Crystal & Symmetry & System & Method & Remark & Length of the most stretched Ta–N bond at 32.5% tensile strain [Å] & Length of the most stretched Ta–N bond at 35% tensile strain [Å] & Length of the most stretched Ta–N bond at 37.5% tensile strain [Å] \\
\hline
TaN & P-6m2, #187 & WC-type, [0001] tension under a constant hydrostatic pressure of 8 GPa, other stress components relaxed, stress and strain relative to the hydrostatic state & r²SCAN & past the first instability in r2SCAN & 2.510 & 2.536 & 2.559 \\